With HSE06, we obtain for Mg4SnTe2Se3 (#8) (remark: doubtful: the cell and its end members may not have kept one structure) a ΔE_mix vs. Imm2 Mg4SnTe5 and Imm2 Mg4SnSe5 of -2.265 meV/atom.